- (42-61) twin GB in TaN (WC prototype): r2SCAN shortest N-N distance 2.70 Å, shortest N-Ta distance 1.99 Å, shortest Ta-Ta distance 2.65 Å